DFT results

[PET-OMat-S (machine-learned potential)] FeLa2MgO6 in C2/m, no. 12 (remark: without LO-TO splitting): highest phonon wavenumber at q = 0 (without LO–TO splitting) = 599 1/cm
[PET-OMat-S (machine-learned potential)] AuCs2HI6 in I4/mmm, no. 139 (remark: without LO-TO splitting): highest phonon wavenumber at q = 0 (without LO–TO splitting) = 583 1/cm